Calculated properties

monoclinic Na3Sb2Te6Y (C2/m) by r2SCAN+rVV10 → mean Bader charge on sodium atoms 0.85 e, mean Bader charge on yttrium atoms 1.86 e, mean Bader charge on antimony atoms 0.74 e, mean Bader charge on tellurium atoms -0.98 e
triclinic C20H10O4 (P-1) by r2SCAN+rVV10 → mean Bader charge on carbon atoms 0.18 e, mean Bader charge on hydrogen atoms 0.09 e, mean Bader charge on oxygen atoms -1.11 e
CdSnCl4 (P2/m) by r2SCAN+rVV10 → mean Bader charge on cadmium atoms 1.22 e, mean Bader charge on tin atoms 1.33 e, mean Bader charge on chlorine atoms -0.64 e
SrZn2AlGe (Imm2) by r²SCAN → mean Bader charge on strontium atoms 1.35 e, mean Bader charge on zinc atoms -0.43 e, mean Bader charge on aluminum atoms 1.07 e, mean Bader charge on germanium atoms -1.56 e
orthorhombic AgLa2S5Sb (Cmc21) by r²SCAN → mean Bader charge on silver atoms 0.39 e, mean Bader charge on lanthanum atoms 1.94 e, mean Bader charge on antimony atoms 1.21 e, mean Bader charge on sulfur atoms -1.10 e
CoSbSe3 (Pnma) by r2SCAN+rVV10 → mean Bader charge on cobalt atoms 0.60 e, mean Bader charge on antimony atoms 0.95 e, mean Bader charge on selenium atoms -0.52 e
orthorhombic Ga4Mg (Imma) by r²SCAN → mean Bader charge on magnesium atoms 1.57 e, mean Bader charge on gallium atoms -0.39 e
tetragonal Au4Ba2MgSn3 (P-4m2) by r²SCAN → mean Bader charge on barium atoms 1.30 e, mean Bader charge on magnesium atoms 1.48 e, mean Bader charge on gold atoms -1.20 e, mean Bader charge on tin atoms 0.23 e
moganite (SiO2) (C2/c) by r²SCAN → mean Bader charge on silicon atoms 3.36 e, mean Bader charge on oxygen atoms -1.68 e
Na2LaScTe4 (P2/m) by r2SCAN+rVV10 → mean Bader charge on sodium atoms 0.85 e, mean Bader charge on lanthanum atoms 1.73 e, mean Bader charge on scandium atoms 1.73 e, mean Bader charge on tellurium atoms -1.29 e
tetragonal In6MgSn (P4/mmm) by r²SCAN → mean Bader charge on magnesium atoms 1.40 e, mean Bader charge on indium atoms -0.21 e, mean Bader charge on tin atoms -0.12 e
monoclinic Na3PuSc2Te6 (C2/m) by r2SCAN+rVV10 → mean Bader charge on sodium atoms 0.85 e, mean Bader charge on scandium atoms 1.72 e, mean Bader charge on plutonium atoms 1.59 e, mean Bader charge on tellurium atoms -1.26 e
Y2PtAgGa4 (Amm2) by r²SCAN → mean Bader charge on yttrium atoms 1.67 e, mean Bader charge on platinum atoms -1.60 e, mean Bader charge on silver atoms -0.91 e, mean Bader charge on gallium atoms -0.21 e
tetragonal AuBa2Pt3Zn4 (P-4m2) by r²SCAN → mean Bader charge on barium atoms 1.33 e, mean Bader charge on platinum atoms -1.13 e, mean Bader charge on gold atoms -0.69 e, mean Bader charge on zinc atoms 0.36 e
orthorhombic AuBi3Sr (Pmn21) by r2SCAN+rVV10 → mean Bader charge on strontium atoms 1.42 e, mean Bader charge on gold atoms -0.82 e, mean Bader charge on bismuth atoms -0.20 e
orthorhombic InTe3YZn (Pnma) by r2SCAN+rVV10 → mean Bader charge on yttrium atoms 1.84 e, mean Bader charge on zinc atoms 0.48 e, mean Bader charge on indium atoms 0.60 e, mean Bader charge on tellurium atoms -0.97 e
hexagonal CuLuSn (P63/mmc) by r²SCAN → mean Bader charge on lutetium atoms 1.59 e, mean Bader charge on copper atoms -0.56 e, mean Bader charge on tin atoms -1.03 e
stage-1 C8Rb by r²SCAN → mean Bader charge on rubidium atoms 0.79 e, mean Bader charge on carbon atoms -0.10 e
tetragonal O5Sc2SeSr3 (P4/mmm) by r²SCAN → mean Bader charge on strontium atoms 1.57 e, mean Bader charge on scandium atoms 2.03 e, mean Bader charge on oxygen atoms -1.45 e, mean Bader charge on selenium atoms -1.50 e
Hf4MnGa3 (Pmm2) by r²SCAN → mean Bader charge on hafnium atoms 1.30 e, mean Bader charge on manganese atoms -1.02 e, mean Bader charge on gallium atoms -1.39 e
cubic CeIr2Zn20 (Fd-3m) by r²SCAN → mean Bader charge on cerium atoms 1.26 e, mean Bader charge on iridium atoms -1.31 e, mean Bader charge on zinc atoms 0.07 e
orthorhombic In2O9Te3 (Pnma) by r²SCAN → mean Bader charge on indium atoms 2.02 e, mean Bader charge on tellurium atoms 2.41 e, mean Bader charge on oxygen atoms -1.25 e
tetragonal NbTa2Ti (P4/mmm) by r²SCAN → mean Bader charge on titanium atoms 0.95 e, mean Bader charge on tantalum atoms -0.45 e, mean Bader charge on niobium atoms -0.06 e
orthorhombic Ba2Bi3In (Pnma) by r2SCAN+rVV10 → mean Bader charge on barium atoms 1.25 e, mean Bader charge on indium atoms 0.08 e, mean Bader charge on bismuth atoms -0.86 e
monoclinic Mg3RuY (P21/m) by r²SCAN → mean Bader charge on yttrium atoms 1.44 e, mean Bader charge on magnesium atoms 0.80 e, mean Bader charge on ruthenium atoms -3.84 e
tetragonal Ga3MnPt12 (P4/mmm) by r²SCAN → mean Bader charge on manganese atoms 1.13 e, mean Bader charge on platinum atoms -0.34 e, mean Bader charge on gallium atoms 1.00 e
orthorhombic Sn4Ti3Y2 (Pnma) by r²SCAN → mean Bader charge on yttrium atoms 1.55 e, mean Bader charge on titanium atoms 1.10 e, mean Bader charge on tin atoms -1.60 e
triclinic C12H16ClN3O2S (P-1) by r2SCAN+rVV10 → mean Bader charge on carbon atoms 0.32 e, mean Bader charge on hydrogen atoms 0.16 e, mean Bader charge on oxygen atoms -1.25 e, mean Bader charge on nitrogen atoms -1.32 e, mean Bader charge on sulfur atoms 0.33 e, mean Bader charge on chlorine atoms -0.24 e
monoclinic As3Sr2Zn2 (C2/m) by r²SCAN → mean Bader charge on strontium atoms 1.43 e, mean Bader charge on zinc atoms 0.48 e, mean Bader charge on arsenic atoms -1.27 e
monoclinic As4Ni3PdTi3 (Pm) by r²SCAN → mean Bader charge on titanium atoms 1.45 e, mean Bader charge on nickel atoms -0.16 e, mean Bader charge on palladium atoms -0.56 e, mean Bader charge on arsenic atoms -0.83 e
orthorhombic AlHfIr (Pnma) by r²SCAN → mean Bader charge on hafnium atoms 1.72 e, mean Bader charge on iridium atoms -3.55 e, mean Bader charge on aluminum atoms 1.83 e
orthorhombic GeRh2V (Cmcm) by r²SCAN → mean Bader charge on rhodium atoms -0.69 e, mean Bader charge on vanadium atoms 1.20 e, mean Bader charge on germanium atoms 0.18 e